DFT results

With HSE06 on r2SCAN geometries, we obtain for an In atom (neighbours O at 2.13, 2.13, 2.18, 2.20, 2.23 and 2.37 Å; nearest metal Ga at 2.99 Å; 4.37 Å from the defect) at interstitial H (charge 0; as H on metal; nearest metals Zn at 1.7 Å, In at 2.2 Å, Ga at 2.7 Å, Ga at 3.1 Å and Ga at 3.2 Å) in InGaZnO$_{4}$ with an amorphous structure (remark: a learned potential made the glass; the structure isn't a minimum in HSE06; this method's Ga and In couplings were 30 to 70% too small in two measured radicals; the isotropic part lacks core polarization; this form is never the stable one in HSE06) an isotropic part of the ¹¹⁵In hyperfine tensor of -21.9 MHz, a principal value of A(¹¹⁵In) with the smallest magnitude of -21.3 MHz, a middle eigenvalue of the In-115 hyperfine matrix (ordered by magnitude) of -22.0 MHz and a strongest principal hyperfine coupling to the indium-115 nucleus of -22.2 MHz.
With LAK on r2SCAN geometries, we obtain for an In atom (neighbours O at 2.11, 2.12, 2.18, 2.19, 2.29 and 2.44 Å; nearest metal Ga at 2.97 Å; 2.44 Å from the defect) at an O vacancy (charge +1; the missing O was bonded to 1 In and 3 Ga; nearest metals Ga at 1.6 Å, Ga at 1.8 Å, Ga at 2.3 Å, In at 2.4 Å and Ga at 3.2 Å) in a-In–Ga–Zn–O with cation ratio In:Ga:Zn = 1:3:2 (remark: not checked against measurements; a learned potential made the glass; the isotropic part lacks core polarization; this form is never the stable one in HSE06) an isotropic part of the ¹¹⁵In hyperfine tensor of -45.7 MHz, a principal value of A(¹¹⁵In) with the smallest magnitude of -43.4 MHz, a middle eigenvalue of the In-115 hyperfine matrix (ordered by magnitude) of -46.1 MHz and a strongest principal hyperfine coupling to the indium-115 nucleus of -47.6 MHz.
Calculations on an In atom (neighbours O at 2.11, 2.12, 2.15, 2.20 and 2.58 Å; nearest metal Ga at 2.93 Å; 2.09 Å from the defect) at an O vacancy holding one H (charge 0; as H on metal; the missing O was bonded to 1 In and 2 Ga; nearest metals Ga at 1.9 Å, In at 2.1 Å, Ga at 2.1 Å, Ga at 3.1 Å and Ga at 3.6 Å) in amorphous In-Ga oxide (In:Ga = 1:5) with HSE06 on r2SCAN geometries (remark: not checked against measurements; a learned potential made the glass; this method's Ga and In couplings were 30 to 70% too small in two measured radicals; the isotropic part lacks core polarization; this form is never the stable one in HSE06) yield an isotropic part of the ¹¹⁵In hyperfine tensor of 1709 MHz, a principal value of A(¹¹⁵In) with the smallest magnitude of 1654 MHz, a middle eigenvalue of the In-115 hyperfine matrix (ordered by magnitude) of 1661 MHz and a strongest principal hyperfine coupling to the indium-115 nucleus of 1812 MHz.
With r²SCAN, we obtain for an In atom (neighbours O at 2.14, 2.14, 2.16, 2.25 and 2.31 Å; nearest metal In at 3.29 Å; 4.64 Å from the defect) at an O vacancy (charge +1; the missing O was bonded to 1 In, 1 Ga and 2 Zn; nearest metals Ga at 1.6 Å, In at 2.1 Å, Zn at 2.2 Å, Zn at 2.9 Å and Zn at 2.9 Å) in a-In–Ga–Zn–O with cation ratio In:Ga:Zn = 5:1:6 (remark: not checked against measurements; a learned potential made the glass; it may ionize in a larger cell; this method's Ga and In couplings were 30 to 70% too small in two measured radicals; the isotropic part lacks core polarization; this form is never the stable one in HSE06) an isotropic part of the ¹¹⁵In hyperfine tensor of 47.5 MHz, a principal value of A(¹¹⁵In) with the smallest magnitude of 46.4 MHz, a middle eigenvalue of the In-115 hyperfine matrix (ordered by magnitude) of 46.8 MHz and a strongest principal hyperfine coupling to the indium-115 nucleus of 49.3 MHz.
Calculations on an In atom (neighbours O at 2.10, 2.16, 2.20, 2.21, 2.35 and 2.52 Å; nearest metal Zn at 3.12 Å; 4.36 Å from the defect) at an O vacancy (charge +1; the missing O was bonded to 1 In and 3 Zn; nearest metals Zn at 1.9 Å, Zn at 2.0 Å, Zn at 2.4 Å, In at 2.6 Å and Zn at 3.1 Å) in amorphous oxide of In and Zn in the atomic ratio 1:3 with HSE06 on r2SCAN geometries (remark: not checked against measurements; a learned potential made the glass; it may ionize in a larger cell; this method's Ga and In couplings were 30 to 70% too small in two measured radicals; the isotropic part lacks core polarization; this form is never the stable one in HSE06) yield an isotropic part of the ¹¹⁵In hyperfine tensor of 100 MHz, a principal value of A(¹¹⁵In) with the smallest magnitude of 100 MHz, a middle eigenvalue of the In-115 hyperfine matrix (ordered by magnitude) of 100 MHz and a strongest principal hyperfine coupling to the indium-115 nucleus of 102 MHz.
Calculations on an In atom (neighbours O at 2.11, 2.12, 2.12, 2.14 and 2.15 Å; nearest metal Ga at 3.04 Å; 4.42 Å from the defect) at an O vacancy (charge +1; the missing O was bonded to 3 In and 1 Zn; nearest metals Zn at 1.9 Å, In at 2.1 Å, In at 2.2 Å, In at 2.8 Å and Zn at 3.0 Å) in a-In–Ga–Zn–O with cation ratio In:Ga:Zn = 5:1:3 with HSE06 on r2SCAN geometries (remark: not checked against measurements; a learned potential made the glass; it may ionize in a larger cell; this method's Ga and In couplings were 30 to 70% too small in two measured radicals; the isotropic part lacks core polarization; this form is never the stable one in HSE06) yield an isotropic part of the ¹¹⁵In hyperfine tensor of 200 MHz, a principal value of A(¹¹⁵In) with the smallest magnitude of 195 MHz, a middle eigenvalue of the In-115 hyperfine matrix (ordered by magnitude) of 196 MHz and a strongest principal hyperfine coupling to the indium-115 nucleus of 210 MHz.
With HSE06 on r2SCAN geometries, we obtain for an In atom (neighbours O at 2.14, 2.15, 2.16, 2.17, 2.21 and 2.27 Å; nearest metal Zn at 3.20 Å; 4.55 Å from the defect) at an O vacancy (charge +1; the missing O was bonded to 2 In and 2 Zn; nearest metals In at 1.9 Å, Zn at 2.2 Å, In at 2.3 Å, Zn at 2.6 Å and In at 3.4 Å) in a-In–Ga–Zn–O with cation ratio In:Ga:Zn = 4:2:3 (remark: not checked against measurements; a learned potential made the glass; this method's Ga and In couplings were 30 to 70% too small in two measured radicals; the isotropic part lacks core polarization; this form is never the stable one in HSE06) an isotropic part of the ¹¹⁵In hyperfine tensor of 38.2 MHz, a principal value of A(¹¹⁵In) with the smallest magnitude of 36.0 MHz, a middle eigenvalue of the In-115 hyperfine matrix (ordered by magnitude) of 36.3 MHz and a strongest principal hyperfine coupling to the indium-115 nucleus of 42.3 MHz.
Calculations on an In atom (neighbours O at 2.07, 2.19, 2.26 and 2.61 Å; nearest metal Zn at 2.89 Å; 2.74 Å from the defect) with the most spin in its sphere at an O vacancy holding one H (charge 0; as H on metal; the missing O was bonded to 1 In, 1 Ga and 1 Zn; nearest metals Ga at 1.8 Å, Zn at 1.9 Å, In at 2.7 Å, Zn at 3.0 Å and Zn at 3.3 Å) in a-In–Ga–Zn–O with cation ratio In:Ga:Zn = 2:1:2 with HSE06 on r2SCAN geometries (remark: not checked against measurements; a learned potential made the glass; it may ionize in a larger cell; this method's Ga and In couplings were 30 to 70% too small in two measured radicals; the isotropic part lacks core polarization; this form is never the stable one in HSE06) yield an isotropic part of the ¹¹⁵In hyperfine tensor of 6997 MHz, a principal value of A(¹¹⁵In) with the smallest magnitude of 6912 MHz, a middle eigenvalue of the In-115 hyperfine matrix (ordered by magnitude) of 6917 MHz and a strongest principal hyperfine coupling to the indium-115 nucleus of 7162 MHz.
Calculations on an In atom (neighbours O at 2.08, 2.14, 2.14, 2.16 and 2.19 Å; nearest metal Zn at 3.17 Å; 5.1 Å from the defect) at an O vacancy (charge +1; the missing O was bonded to 1 In, 1 Ga and 2 Zn; nearest metals Ga at 1.9 Å, Zn at 2.0 Å, Zn at 2.3 Å, In at 2.8 Å and Ga at 3.5 Å) in a-In–Ga–Zn–O with cation ratio In:Ga:Zn = 1:3:6 with LAK on r2SCAN geometries (remark: not checked against measurements; a learned potential made the glass; the isotropic part lacks core polarization; this form is never the stable one in HSE06) yield an isotropic part of the ¹¹⁵In hyperfine tensor of 77.9 MHz, a principal value of A(¹¹⁵In) with the smallest magnitude of 75.7 MHz, a middle eigenvalue of the In-115 hyperfine matrix (ordered by magnitude) of 75.8 MHz and a strongest principal hyperfine coupling to the indium-115 nucleus of 82.1 MHz.
With LAK on r2SCAN geometries, we obtain for an In atom (neighbours O at 2.06, 2.13, 2.16, 2.32 and 2.34 Å; nearest metal Zn at 2.98 Å; 2.13 Å from the defect) at an O vacancy (charge +1; the missing O was bonded to 2 In, 1 Ga and 1 Zn; nearest metals Ga at 1.9 Å, In at 2.1 Å, Zn at 2.5 Å, In at 2.7 Å and Ga at 3.0 Å) in a-In–Ga–Zn–O with cation ratio In:Ga:Zn = 1:1:2 (remark: not checked against measurements; a learned potential made the glass; the isotropic part lacks core polarization; this form is never the stable one in HSE06) an isotropic part of the ¹¹⁵In hyperfine tensor of 694 MHz, a principal value of A(¹¹⁵In) with the smallest magnitude of 662 MHz, a middle eigenvalue of the In-115 hyperfine matrix (ordered by magnitude) of 665 MHz and a strongest principal hyperfine coupling to the indium-115 nucleus of 754 MHz.
Calculations on an In atom (neighbours O at 2.07, 2.08, 2.14, 2.28 and 2.29 Å; nearest metal In at 3.04 Å; 2.19 Å from the defect) at an O vacancy (charge +1; the missing O was bonded to 4 In; nearest metals In at 2.1 Å, In at 2.2 Å, In at 2.4 Å, In at 2.5 Å and Ga at 3.4 Å) in amorphous oxide of In and Ga in the atomic ratio 2:1 with HSE06 on r2SCAN geometries (remark: not checked against measurements; a learned potential made the glass; it may ionize in a larger cell; this method's Ga and In couplings were 30 to 70% too small in two measured radicals; the isotropic part lacks core polarization; this form is never the stable one in HSE06) yield an isotropic part of the ¹¹⁵In hyperfine tensor of 711 MHz, a principal value of A(¹¹⁵In) with the smallest magnitude of 688 MHz, a middle eigenvalue of the In-115 hyperfine matrix (ordered by magnitude) of 690 MHz and a strongest principal hyperfine coupling to the indium-115 nucleus of 754 MHz.
Calculations on an In atom (neighbours O at 2.08, 2.13, 2.16, 2.19 and 2.19 Å; nearest metal Zn at 3.12 Å; 4.81 Å from the defect) at an O vacancy (charge +1; the missing O was bonded to 1 In and 2 Ga; nearest metals Ga at 1.8 Å, In at 2.0 Å, Ga at 2.2 Å, Zn at 3.4 Å and In at 3.6 Å) in a-In–Ga–Zn–O with cation ratio In:Ga:Zn = 2:1:1 with LAK on r2SCAN geometries (remark: not checked against measurements; a learned potential made the glass; the isotropic part lacks core polarization; this form is never the stable one in HSE06) yield an isotropic part of the ¹¹⁵In hyperfine tensor of 100 MHz, a principal value of A(¹¹⁵In) with the smallest magnitude of 97.0 MHz, a middle eigenvalue of the In-115 hyperfine matrix (ordered by magnitude) of 98.0 MHz and a strongest principal hyperfine coupling to the indium-115 nucleus of 106 MHz.
With r²SCAN, we obtain for an In atom (neighbours O at 2.07, 2.07, 2.15 and 2.19 Å; H at 2.00 Å; nearest metal Zn at 3.03 Å; 2.0 Å from the defect) at an O vacancy holding one H (charge 0; as H on metal; the missing O was bonded to 2 In and 1 Zn; nearest metals In at 2.3 Å, Zn at 2.5 Å, Zn at 2.6 Å, In at 2.7 Å and In at 2.8 Å) in amorphous oxide of In and Zn in the atomic ratio 1:5 (remark: not checked against measurements; a learned potential made the glass; the structure isn't a minimum in HSE06; this method's Ga and In couplings were 30 to 70% too small in two measured radicals; the isotropic part lacks core polarization; this form is never the stable one in HSE06) an isotropic part of the ¹¹⁵In hyperfine tensor of 39.8 MHz, a principal value of A(¹¹⁵In) with the smallest magnitude of 33.7 MHz, a middle eigenvalue of the In-115 hyperfine matrix (ordered by magnitude) of 34.3 MHz and a strongest principal hyperfine coupling to the indium-115 nucleus of 51.4 MHz.
With HSE06 on r2SCAN geometries, we obtain for an In atom (neighbours O at 2.02, 2.03, 2.04 and 2.06 Å; nearest metal Ga at 3.42 Å; 2.32 Å from the defect) at an O vacancy (charge +1; the missing O was bonded to 2 In and 1 Ga; nearest metals Ga at 2.0 Å, In at 2.3 Å, In at 2.4 Å, Ga at 2.9 Å and In at 3.5 Å) in amorphous In-Ga oxide (In:Ga = 3:1) (remark: not checked against measurements; a learned potential made the glass; it may ionize in a larger cell; this method's Ga and In couplings were 30 to 70% too small in two measured radicals; the isotropic part lacks core polarization; this form is never the stable one in HSE06) an isotropic part of the ¹¹⁵In hyperfine tensor of 215 MHz, a principal value of A(¹¹⁵In) with the smallest magnitude of 207 MHz, a middle eigenvalue of the In-115 hyperfine matrix (ordered by magnitude) of 208 MHz and a strongest principal hyperfine coupling to the indium-115 nucleus of 231 MHz.
With LAK on r2SCAN geometries, we obtain for an In atom (neighbours O at 2.05, 2.11, 2.12, 2.15 and 2.28 Å; nearest metal Ga at 3.01 Å; 2.59 Å from the defect) at an O vacancy (charge +1; the missing O was bonded to 3 In and 1 Ga; nearest metals Ga at 1.9 Å, In at 2.3 Å, In at 2.6 Å, In at 2.6 Å and Ga at 3.2 Å) in a-In–Ga–Zn–O with cation ratio In:Ga:Zn = 1:4:1 (remark: not checked against measurements; a learned potential made the glass; the isotropic part lacks core polarization; this form is never the stable one in HSE06) an isotropic part of the ¹¹⁵In hyperfine tensor of 90.0 MHz, a principal value of A(¹¹⁵In) with the smallest magnitude of 85.0 MHz, a middle eigenvalue of the In-115 hyperfine matrix (ordered by magnitude) of 88.0 MHz and a strongest principal hyperfine coupling to the indium-115 nucleus of 98.0 MHz.
Calculations on an In atom (neighbours O at 2.09, 2.10, 2.13 and 2.22 Å; H at 2.23 Å; nearest metal Ga at 2.76 Å; 1.84 Å from the defect) at an O vacancy holding one H (charge 0; as H on metal; the missing O was bonded to 1 In, 2 Ga and 1 Zn; nearest metals Ga at 1.7 Å, In at 1.8 Å, Ga at 2.1 Å, Zn at 2.6 Å and Zn at 3.6 Å) in a-In–Ga–Zn–O with cation ratio In:Ga:Zn = 1:2:1 with LAK on r2SCAN geometries (remark: not checked against measurements; a learned potential made the glass; the isotropic part lacks core polarization; this form is never the stable one in HSE06) yield an isotropic part of the ¹¹⁵In hyperfine tensor of 1305 MHz, a principal value of A(¹¹⁵In) with the smallest magnitude of 1233 MHz, a middle eigenvalue of the In-115 hyperfine matrix (ordered by magnitude) of 1238 MHz and a strongest principal hyperfine coupling to the indium-115 nucleus of 1444 MHz.
With HSE06 on r2SCAN geometries, we obtain for an In atom (neighbours O at 2.08, 2.12, 2.15, 2.16 and 2.24 Å; nearest metal Zn at 3.17 Å; 2.75 Å from the defect) at interstitial H (charge 0; as H on metal; nearest metals Zn at 1.8 Å, In at 2.3 Å, In at 2.8 Å, Zn at 3.0 Å and Ga at 3.1 Å) in a-In–Ga–Zn–O with cation ratio In:Ga:Zn = 3:1:2 (remark: a learned potential made the glass; the structure isn't a minimum in HSE06; this method's Ga and In couplings were 30 to 70% too small in two measured radicals; the isotropic part lacks core polarization; this form is never the stable one in HSE06) an isotropic part of the ¹¹⁵In hyperfine tensor of -68.5 MHz, a principal value of A(¹¹⁵In) with the smallest magnitude of -66.8 MHz, a middle eigenvalue of the In-115 hyperfine matrix (ordered by magnitude) of -67.6 MHz and a strongest principal hyperfine coupling to the indium-115 nucleus of -71.1 MHz.
With r²SCAN, we obtain for an In atom (neighbours O at 2.06, 2.11, 2.12, 2.15 and 2.20 Å; nearest metal In at 3.13 Å; 2.78 Å from the defect) at interstitial H (charge 0; as H on metal; nearest metals Zn at 1.7 Å, Zn at 2.4 Å, In at 2.8 Å, In at 3.1 Å and Zn at 3.2 Å) in amorphous oxide of In and Zn in the atomic ratio 2:1 (remark: a learned potential made the glass; the structure isn't a minimum in HSE06; this method's Ga and In couplings were 30 to 70% too small in two measured radicals; the isotropic part lacks core polarization; this form is never the stable one in HSE06) an isotropic part of the ¹¹⁵In hyperfine tensor of -41.4 MHz, a principal value of A(¹¹⁵In) with the smallest magnitude of -40.5 MHz, a middle eigenvalue of the In-115 hyperfine matrix (ordered by magnitude) of -41.5 MHz and a strongest principal hyperfine coupling to the indium-115 nucleus of -42.1 MHz.
With LAK on r2SCAN geometries, we obtain for an In atom (neighbours O at 2.12, 2.12, 2.21 and 2.24 Å; nearest metal In at 3.13 Å; 2.05 Å from the defect) at an O vacancy (charge +1; the missing O was bonded to 3 In; nearest metals In at 1.9 Å, In at 2.1 Å, In at 2.7 Å, Zn at 3.0 Å and Zn at 3.3 Å) in amorphous In-Zn oxide (In:Zn = 1:1) (remark: not checked against measurements; a learned potential made the glass; the isotropic part lacks core polarization; this form is never the stable one in HSE06) an isotropic part of the ¹¹⁵In hyperfine tensor of 1221 MHz, a principal value of A(¹¹⁵In) with the smallest magnitude of 1154 MHz, a middle eigenvalue of the In-115 hyperfine matrix (ordered by magnitude) of 1157 MHz and a strongest principal hyperfine coupling to the indium-115 nucleus of 1352 MHz.
With r²SCAN, we obtain for an In atom (neighbours O at 2.10, 2.16, 2.18, 2.21 and 2.48 Å; nearest metal Zn at 3.11 Å; 5.29 Å from the defect) at an O vacancy holding one H (charge 0; as H on metal; the missing O was bonded to 2 In, 1 Ga and 1 Zn; nearest metals Zn at 2.0 Å, In at 2.3 Å, In at 2.3 Å, Ga at 2.3 Å and Ga at 3.3 Å) in a-In–Ga–Zn–O with cation ratio In:Ga:Zn = 4:1:1 (remark: not checked against measurements; a learned potential made the glass; it may ionize in a larger cell; this method's Ga and In couplings were 30 to 70% too small in two measured radicals; the isotropic part lacks core polarization; this form is never the stable one in HSE06) an isotropic part of the ¹¹⁵In hyperfine tensor of 1016 MHz, a principal value of A(¹¹⁵In) with the smallest magnitude of 984 MHz, a middle eigenvalue of the In-115 hyperfine matrix (ordered by magnitude) of 987 MHz and a strongest principal hyperfine coupling to the indium-115 nucleus of 1076 MHz.